Simulation summary

[r2SCAN] rhombohedral VMoCr2Ge (space group R3m), no spin: theoretical density = 8.31 g/cm^3, atomisation energy per atom = 4.26 eV per atom, electronic density of states at the Fermi level N(EF) = 0.679 per eV per atom
[HSE06] Rb3Ag3Sb2 (space group R-3m): calculated band gap = 1.80 eV
[r2SCAN+D4] monoclinic SClF (space group P21): formation energy per atom = -0.69 eV per atom
[r2SCAN+U+rVV10] tetragonal KVBr2F2 (space group P4/mmm): average volume per atom = 22.0 A^3/atom
[r2SCAN] double perovskite barium indium tantalate: theoretical density = 7.73 g/cm^3, decomposition energy ΔEd (compound minus competing phases) = -71 meV per atom, atomisation energy per atom = 6.13 eV per atom
[r2SCAN+rVV10] AgAuIn2Se4 (space group Pc): theoretical density = 6.48 g/cm^3, decomposition energy ΔEd (compound minus competing phases) = 44 meV per atom, atomisation energy per atom = 3.32 eV per atom
[HSE06] tetragonal CsGaF4 (space group I41/amd): calculated band gap = 8.23 eV
[r2SCAN] monoclinic LiTaS2 (space group P21/m): theoretical density = 6.49 g/cm^3, decomposition energy ΔEd (compound minus competing phases) = 90 meV per atom, atomisation energy per atom = 5.22 eV per atom, electronic density of states at the Fermi level N(EF) = 0.20 per eV per atom